DFT-PBE run on TiLi3 in Pm-3m finished: density of states within about 0.2 eV of the Fermi energy = 1.687 states/eV per atom, average Fermi velocity = 1.284 10⁵ m/s